Simulation summary

* TiSi in Pnma, No. 62, free-standing 1.06 nm diameter [001] nanowire, 30 atoms/cell, cell formula Ti15Si15: RPBE on rescaled r²SCAN geometries g(EF), electronic density of states per atom at the Fermi level 0.787 states/(eV atom)
* Al in Fm-3m, No. 225, randomly placed Ag atoms on Al sites, defect-to-lattice-site ratio 12.0:100: PBEsol g(EF), electronic density of states per atom at the Fermi level 0.38 states/(eV atom)
* Ta in Im-3m, No. 229, randomly placed In atoms on Ta sites, defect-to-lattice-site ratio 12.0:100: LDA on PBEsol geometries g(EF), electronic density of states per atom at the Fermi level 0.97 states/(eV atom)
* NbSi2 in P6222, No. 180, free-standing 0.59 nm diameter [2-1-10] nanowire, 9 atoms/cell, cell formula Nb3Si6: PBEsol + non-self-consistent spin-orbit coupling on rescaled r²SCAN geometries (remark: partly reconstructed from the ideal cut; functionals differ widely on its moments) g(EF), electronic density of states per atom at the Fermi level 0.850 states/(eV atom)
* amorphous Ni45Al30O25, melt-quenched, begun with parallel moments: LDA on PBEsol geometries (remark: its elements have begun to separate, so it may depend on the cell's size; a learned potential made the glass) electronic DOS N(εF) per atom 0.62 states/(eV atom)
* TiSi2 in Fddd, No. 70, randomly placed Zr atoms on Ti sites, 24.8 defects per 100 lattice sites, i.e. 74% of the Ti sublattice: PBEsol g(EF), electronic density of states per atom at the Fermi level 0.36 states/(eV atom)
* TaN in P-6m2, No. 187, free-standing 0.72 nm thick (0001) film, 5 atomic layers, Ta-terminated on both sides, ordered F adlayer of 6.7 atoms/nm² on the top surface: RPBE on rescaled r²SCAN geometries (remark: functionals differ widely on its moments) density of states at the Fermi energy per conductor atom 0.353 states/(eV atom)
* CoSi in P213, No. 198, randomly placed B atoms on Si sites, starting from ferromagnetic order, with defects on 12% of silicon positions, or 6.2 out of 100 sites in the crystal: r²SCAN on PBEsol geometries (remark: this functional tends to overestimate metals' moments) g(EF), electronic density of states per atom at the Fermi level 0.28 states/(eV atom)
* Ni3Si in Pm-3m, No. 221, randomly placed Ni atoms on Si sites, starting from ferromagnetic order, with defects on 23% of silicon positions, or 5.8 out of 100 sites in the crystal: PBEsol g(EF), electronic density of states per atom at the Fermi level 1.1 states/(eV atom)
* amorphous Ti36Si54N10, melt-quenched: r²SCAN on PBEsol geometries (remark: a learned potential made the glass) electronic DOS N(εF) per atom 0.47 states/(eV atom)
* HfSi2 in Cmcm, free-standing 0.82 nm diameter [001] nanowire, 12 atoms per repeat, as Hf4Si8: PBEsol on rescaled r²SCAN geometries (remark: functionals differ widely on its moments) g(EF), electronic density of states per atom at the Fermi level 0.891 states/(eV atom)
* Re in P63/mmc, No. 194, free-standing 0.45 nm diameter [2-1-10] nanowire, periodic cell containing 3 atoms: PBEsol on rescaled r²SCAN geometries (remark: functionals differ widely on its moments) g(EF), electronic density of states per atom at the Fermi level 1.17 states/(eV atom)